Computed values

1. a-Ga-Zn-O (cation ratio Ga:Zn = 5:1), O atom (bonded to 4 Ga; 2.93 Å from the defect) at an O vacancy (charge 0; the missing O was bonded to 3 Ga; nearest metals Ga at 1.2 Å, Ga at 1.7 Å, Ga at 2.6 Å, Ga at 3.1 Å and Ga at 3.1 Å): HSE06 on r2SCAN geometries (remark: such values missed their lab check; a learned potential made the glass; includes a lasting rearrangement of the glass) oxygen-17 quadrupolar coupling C_Q 2.56 MHz
2. Co(501) slab in No. 225, non-reconstructed, misoriented from the (100) plane: PBEsol (remark: not checked against measurements) workfunction 4.57 eV; vs measured: Co (fcc, Fm-3m): work function = 5 eV
3. diamond (111) face with all other surface sites capped by H atoms, reaction H(g) + SiH2Cl* → SiH2* + HCl(g) (abstraction by a radical) at a surface C atom, with an H-terminated C neighbour, 0.88 nm² supercell: transition-state theory on ωB97M-V//r2SCAN+rVV10 (remark: r2SCAN+rVV10 missed its lab check on barriers) decadic logarithm of the rate per available site in 1/s, from the gas phase over the barrier, at 1 Torr and 700 °C 1.8, decadic logarithm of the rate per available site in 1/s, from the gas phase over the barrier, at 1 Torr and 900 °C 2.5, decadic logarithm of the rate per available site in 1/s, from the gas phase over the barrier, at 1 Torr and 1100 °C 3.0
4. InF3(01-12) facet, ligand transfer F* + HI → I* + HF, which hands I to a top In atom (originally bonded to 6 F), surface area of 1.17 nm² per cell: RPBE//r2SCAN+rVV10 (remark: r2SCAN+rVV10 missed its lab check on barriers; a more strongly bound state lies off this path) highest overall barrier between any state and a later state, with the desorption step counted 0.28 eV
5. Ni2Al3 in P-3m1, Be on Al's site, the lowest of the inequivalent sites: r2SCAN (remark: not checked against measurements) Be impurity formation energy, referenced to bulk Be and bulk Al 0.99 eV
6. oxidative attack of aqueous H2O2, together with NH3, on the Si–Ge bond of the SiGe model cluster Si(GeH3)2(OH)-GeH3, 3 extra explicit H2O, preassociated etchant at 1 mol/L, multistep oxidation: r2SCAN-D4/SMD//B3LYP-D4 (remark: this method missed its lab check; the change with temperature is unreliable; ωB97M-V's barriers for Ge and SiGe are far above those from measured etch rates) log10 of the Eyring rate constant per bond (s⁻¹) at 80 °C and 1 M preassociated etchant 2.0
7. substitutional N on an O site near the amorphous HfO2/amorphous SiO2 interface, 1.3 Å deep in the a-HfO2 layer measured from interface 1, bonded to 3 Hf: TASK (remark: one site in one model; a nearby site is lower; a lower state of another sort isn't counted; includes a wider rearrangement of the stack; not converged with the cell's size; an unsure charge correction; the same calculation in HSE06 missed its lab check) Hubbard U of the defect level, U_eff, with q = +4 as the middle charge state -0.91 eV, Hubbard U of the defect level, U_eff, with q = +3 as the middle charge state 0.29 eV
8. a-Ga-Zn-O (cation ratio Ga:Zn = 1:5), O atom (bonded to 1 Ga and 2 Zn; 3.18 Å from the defect) at an O vacancy (charge 0; the missing O was bonded to 1 Ga and 3 Zn; nearest metals Zn at 1.6 Å, Ga at 1.6 Å, Zn at 2.4 Å, Zn at 2.4 Å and Ga at 3.2 Å): HSE06 on r2SCAN geometries (remark: such values missed their lab check; a learned potential made the glass) oxygen-17 quadrupolar coupling C_Q 6.21 MHz
9. a shorted capacitor of polar (Pca21) Hf0.5Zr0.5O2 (001) between W-ended WN(0001) electrodes, 8 cation planes thick, ordered alloy, NiAs-type WN strained to fit the film, abrupt single-domain model, polarization counted from cubic fluorite: r2SCAN+rVV10 (remark: not checked against measurements; the electrode is strained by up to 7.2%; sensitive to spin) through-thickness electric field in the film (positive along P, negative against it) 0.9 MV/cm
10. uncovered TiN(100) substrate, one impact of a neutral 25 eV O atom, incident along the normal, aimed at a point 0.1 Å from the highest Ti atom, on a line that passes 0.10 Å from Ti 0.2 Å below the top and 0.10 Å from N 2.2 Å below the top, slab at 0 K, at the moment of the greatest force on the projectile: RPBE on r2SCAN geometries (remark: not checked against measurements; the pseudopotentials make the closest collision's repulsion too high; one trajectory, not a mean) PE vs. resting slab + distant projectile 21.01 eV
11. Si2N2O (amorphous, surface groups per nm²: 1.7 NH2, 3.4 OH, 3.4 NH), etch step (*O)2Si(OH)2 + H2O(g) + H2O(g) → (*O)Si(OH)3 + *OH + H2O(g) (H2O breaking the Si-O back bond, with a second H2O as the proton's relay; once the site has reacted with 1 H2O), Si site with initial Si-O bond lengths of 1.61, 1.62, 1.64 and 1.65 Å, cleavage of the 1.65 Å bond, 1.18 nm² surface cell: rev-vdW-DF2//r2SCAN+rVV10 (remark: not checked against measurements; its edge-sharing tetrahedra may be unusually reactive; one patch of a glass that a learned potential made; one site of one small amorphous model; the reference surface relaxed to a lower form; the surface is metastable, as it has a lower form) net energy change from isolated reactants to isolated products -0.75 eV, reaction energy ΔEr (free reactants to adsorbed products, desorption excluded) -1.18 eV
12. Rh(CH2CHCH2)3 adsorbed on the Rh(211) surface precovered with 11.2 × 10^14 H atoms/cm², in-plane cell area 1.78 nm²: r2SCAN+rVV10//rev-vdW-DF2 (remark: the same calculation in rev-vdW-DF2 missed its lab check on clean surfaces; an adsorbed state may be short-lived; it may split as it lands; the slab's lower magnetic state isn't used) ΔΔE_ads vs. clean surface (positive = weaker binding) 1.74 eV
13. amorphous oxide with a metal composition of In:Ga:Zn = 3:2:1, O atom (bonded to 1 In and 2 Ga; 2.93 Å from the defect) at interstitial H (charge +1; as a hydroxyl; nearest metals Ga at 2.3 Å, Zn at 2.5 Å, Ga at 2.7 Å, In at 2.7 Å and Ga at 3.0 Å): HSE06 on r2SCAN geometries (remark: such values missed their lab check; a learned potential made the glass) oxygen-17 quadrupolar coupling C_Q 5.23 MHz
14. RuO2 in No. 136, Cl(i) center, Cl on the O site with the host atom pushed off it, p(Cl2) = 1 bar, assuming no compound formation: PBEsol on rescaled r2SCAN geometries (remark: not checked against measurements; run without spin, though r2SCAN would give the crystal moments) common logarithm of the equilibrium Cl-to-host atom ratio in solid solution at 100 °C -72.4, common logarithm of the equilibrium Cl-to-host atom ratio in solid solution at 400 °C -42.2, common logarithm of the equilibrium Cl-to-host atom ratio in solid solution at 800 °C -28.2
15. interstitial O near the interface of HfSiO4 on Si(001), 0.5 Å into the Si from interface 2, the lower (001) face of Si against HfSiO4, bonded to 3 Si at charge +2, bonded to 2 Si at charge -2: HSE06 (remark: one site in one model; its rebonding leaves an atom further out short of a bond; this method missed its lab check) isotropic Si-29 hyperfine coupling constant of the atom with the largest spin density, charge state -1 -194.0 MHz
16. clean Ru(0001) single-crystal surface, ordered monolayer of the phosphonic acid C6H6F9O3P (R-PO(OH)2 → RPO3H* + ½ H2, R = 1H,1H,2H,2H-perfluorohexyl), packing density 2.65 molecules/nm², 1 per supercell: r2SCAN+rVV10 on rev-vdW-DF2 geometries (remark: not checked against measurements) per-molecule reaction energy ΔEr (from the uncoated surface and gaseous reactant, ΔEr < 0 favorable) -2.59 eV, bare-substrate work function 5.18 eV